According to SevenNet-l3i5 (machine-learned potential), MgZnSe2 (R-3m) has an elastic constant C11 of 99.92 GPa, an elastic constant C12 of 65.01 GPa, an elastic constant C13 of 43.35 GPa, an elastic constant C33 of 115.5 GPa and an elastic constant C44 of 9.48 GPa.
At the r²SCAN level, Sn4S7Se (R3m) shows a lowest optical phonon at the zone centre (negative if imaginary) of 61.53 cm⁻¹, a mean lattice thermal conductivity at 300 K of 5.694 W/(m K), a lattice thermal conductivity across the c axis at 300 K of 5.593 W/(m K), a lattice thermal conductivity along the c axis at 300 K of 5.898 W/(m K) and a mean lattice thermal conductivity at 300 K with a single isotope of each element of 5.778 W/(m K).
At the r²SCAN level, K2CdSiSe4 (I-42m) shows a volume of 27.4 Å³/atom.
According to LDA, Rb2SeF6 (Fm-3m) has a formation energy of -2.62 eV/atom.
Experiment gives unstrained CrPt3 (Cu3Au type, Pm-3m) a saturation moment per atom of 0.545 μB (0 K, ordered state). At the WC level, L12-ordered CrPt3 ((001) in-plane biaxial strain of -1.5%) shows a net magnetic moment of 0.65 μB/atom.
At the HSE06+BSE level, LiMg2AlO4 (I-42m) shows a binding energy of the lowest direct exciton of 0.795 eV, an energy of the lowest bright exciton of 5.340 eV and a refractive index at 589 nm with excitons of 1.729.
According to r²SCAN, Cd2AsBr (I-42d) has a formation energy of -0.54 eV/atom.
According to PBEsol+D3(BJ), LiK2BiI6 (R3) has a volume of 37.4 Å³/atom.